Computed values

reaction H3PO4 + Ti(OH)3(NH2) → NH3 + Ti(OH)3(OP(O)(OH)2) in water, solutes in molecular (undissociated) form, 1 M in pure water, implicit solvation only
functional: ωB97M-V/C-PCM//B3LYP-D4
remark: checked against only a few measurements
Δ_rG(25 °C): -31.5 kJ mol⁻¹

aqueous-phase reaction between HF and Si(OH)(OSiH3)(NHSiH3)2 forming SiH3(NH2) and SiF(OH)(OSiH3)(NHSiH3), solutes in molecular (undissociated) form, 1 M in pure water, implicit solvation only
functional: PBE0-D3(BJ)/SMD//B3LYP-D4
remark: checked against only a few measurements; the continuum hydrates HF too weakly
Δ_rG(25 °C): -64.3 kJ mol⁻¹

the aqueous reaction H2O + Sn(OH)2(CH3)(OSn(OH)2(CH3)) → Sn(OH)3(CH3) + Sn(OH)3(CH3), undissociated molecules at 1 mol/L in pure water, no explicit solvent
functional: ωB97M-V/SMD//B3LYP-D4
remark: checked against only a few measurements
Δ_rG(25 °C): -11.7 kJ mol⁻¹
electronic energy of reaction: 26.2 kJ mol⁻¹

aqueous reaction HF + H7F2N3Si3 (SMILES F[Si]1(F)N[SiH2]N[SiH2]N1) → SiF3(NHSiH2NHSiH2NH2), solutes in molecular (undissociated) form, 1 M in pure water, implicit solvation only
functional: ωB97M-V/SMD//B3LYP-D4
remark: checked against only a few measurements; the continuum hydrates HF too weakly
Δ_rG(25 °C): -41.8 kJ mol⁻¹
electronic energy of reaction: -81.9 kJ mol⁻¹

aqueous-phase reaction between CH3C(O)OOH and SiH(OH)(PH2)(SiH3) forming CH3COOH and Si(OH)2(PH2)(SiH3), solutes in molecular (undissociated) form, 1 M in pure water, implicit solvation only
functional: DLPNO-CCSD(T)/CBS//B3LYP-D4 plus ωB97M-V/SMD solvation
remark: checked against only a few measurements
Δ_rG(25 °C): -448.6 kJ mol⁻¹

formation of P(O)F(OH)2 and H3PO4 from HF and P(O)(OH)2(OP(O)(OH)2) in an aqueous medium, solutes in molecular (undissociated) form, 1 M in pure water, implicit solvation only
functional: LC-ωPBE-D3(BJ)/SMD//B3LYP-D4
remark: checked against only a few measurements; the continuum hydrates HF too weakly
Δ_rG(25 °C): -32.3 kJ mol⁻¹

aqueous-phase reaction between HF and S(GeH3)(GeH2OH) forming GeH2F(OH) and SH(GeH3), solutes in molecular (undissociated) form, 1 M in pure water, implicit solvation only
functional: LC-ωPBE-D3(BJ)/SMD//B3LYP-D4
remark: checked against only a few measurements; the continuum hydrates HF too weakly
Δ_rG(25 °C): -20.6 kJ mol⁻¹

aqueous-phase reaction between H2O and InCl2(AsH2)(H2O) forming AsH3 and InCl2(OH)(H2O), solutes in molecular (undissociated) form, 1 M in pure water, implicit solvation only
functional: LC-ωPBE-D3(BJ)/SMD//B3LYP-D4
remark: checked against only a few measurements
Δ_rG(25 °C): 44.6 kJ mol⁻¹

the aqueous reaction H3PO4 + Ti(OH)3(OTiF(OH)2) → TiF(OH)2(OP(O)(OH)2) + Ti(OH)4, undissociated molecules at 1 mol/L in pure water, no explicit solvent
functional: r2SCAN-D4/SMD//B3LYP-D4
remark: checked against only a few measurements
Δ_rG(25 °C): 6.1 kJ mol⁻¹

formation of SiF(NH2)3 and Si(OH)3(NH2) from HF and Si(NH2)3(NHSi(OH)3) in an aqueous medium, solutes in molecular (undissociated) form, 1 M in pure water, implicit solvation only
functional: PBE0-D3(BJ)/SMD//B3LYP-D4
remark: checked against only a few measurements; the continuum hydrates HF too weakly
Δ_rG(25 °C): -76.2 kJ mol⁻¹

aqueous reaction CH3COOH + Ga(OH)2(AsH2)(H2O) → Ga(OH)2(OC(O)(CH3))(H2O) + AsH3, solutes in molecular (undissociated) form, 1 M in pure water, implicit solvation only
functional: PBE0-D3(BJ)/SMD//B3LYP-D4
remark: checked against only a few measurements
Δ_rG(25 °C): -12.5 kJ mol⁻¹

aqueous-phase reaction between Si(OH)(NH2)(SiH3)2 and H2O forming Si(OH)2(NH2)(SiH3) and SiH4, solutes in molecular (undissociated) form, 1 M in pure water, implicit solvation only
functional: ωB97M-V/SMD//B3LYP-D4
remark: checked against only a few measurements
Δ_rG(25 °C): -121.1 kJ mol⁻¹
electronic energy of reaction: -107.2 kJ mol⁻¹